DFT results

r²SCAN+rVV10 gives a surface Al atom (bonded to 3 O, and to S of the adsorbate; 0.6 Å above the adsorbate-free surface's top heavy atom) beside reacted H2S (split into SH (on Al) and H (on O)) on bare (0001) surface of α-Al₂O₃ (surface coverage 0.73 nm⁻²) (remark: other products may be lower) a d_min(Al–O) of 1.72 Å, a d_max(Al–O) of 1.89 Å and a surface–adsorbate Al–S bond length of 2.21 Å.